DFT results

| formula | case | functional | ΔV/V$_{0}$ [%] |
|---|---|---|---|
| 8H-SiC | at 5 GPa | r²SCAN | -2.090 |